First-principles data

NaAgF4 [I4/mcm], neutral Na vacancy, 24-atom cell
functional: r2SCAN
net magnetic moment of the simulation cell (spin only): 0.999 μ_B
largest single-site spin moment (m_max): 0.106 μ_B

CaLa2SbN [P4/mmm], neutral missing Ca atom (v_Ca), 30-atom host supercell
functional: LDA
density of electronic states g(E) within roughly 0.4 eV on either side of the Fermi level: 0.572 states/eV per atom

(010) YAlN2 surface [Pna2_1], 10.5-Å-thick slab
functional: r2SCAN
CBM depth below vacuum: 1.53 eV

RbCu2Br3 [Cmcm], neutral interstitial Cu (Cu_i), 24-atom simulation cell, with respect to the elemental phases
functional: SevenNet-l3i5 (machine-learned potential)
ΔE_f: 0.85 eV